compound; case; theory; remark; initial-state contribution to the S 2p core-level shift relative to substitutional S on the Si site in charge state 0 [eV]
diamond cubic Si; substitutional S atom adjacent to a substitutional Sn atom, charge +2, atom: S with 3 Si at 2.38 to 2.39 Å and 1 Sn at 2.69 Å, part of the defect; r2SCAN ΔSCF; "such values missed their lab check, which had only other elements; one k-point can split like atoms by about 0.3 eV"; 1.07